Q: What does optB88-vdW//rev-vdW-DF2 give for cyclo[CCCHCH(O)CHCH](ads) → CCHCH(O)CHCHC(ads) on Ru(10-15) (remark: not checked against measurements)?
A: The reaction energy for separately adsorbed reactants and products is -0.12 eV.